Computed values

Within PET-MAD-S 1.6 (machine-learned potential), Pb2Cd3SeTe4 (space group Cm) is found to have a formation energy per atom of -0.49 eV/atom.

Within PET-OMat-S+D3(BJ) (machine-learned potential), AuCoCl3 (space group Cmc21) is found to have an atomic volume of 22.6 Å3/atom.